crystal  space group  case  experimental value  theory  remark  result
cobalt monosulfide  I4/m  -  -  PBEsol+DMFT  -  theoretical band gap 0.00 eV
Ti2SSeTe2  R3m  -  -  LDA  -  formation energy -0.92 eV/atom
SrPbTeO6  P312  -  -  HSE06  -  formation energy -1.54 eV/atom
MoRu3Co2  P-6m2  -  -  mBEEF  -  density of states within about 0.2 eV of the Fermi level 0.964 states/eV per atom; spin polarisation near the Fermi level 2.32 %; largest spin moment on one atom 1.614 μB
Cd3Mg3Se2Te4  Cm  -  -  SCAN+rVV10  doubtful: it includes the strain energy of another functional's geometry  formation energy -0.79 eV/atom
sodium neptunium oxide (Na5NpO6)  C2/m  -  -  PBEsol  doubtful  hole mass (harmonic mean over directions) 3.163 m_e
PbFBr  -  atomically thin sheet, at the lattice parameters of PbFI  -  r2SCAN  -  electron effective mass 0.49 m_e
B2 cesium bromide  -  -2.4% (110) biaxial strain, out-of-plane dimension fixed  unstrained CsBr (Pm-3m): band gap = 7.3 eV  LDA  -  theoretical smallest direct gap 4.380 eV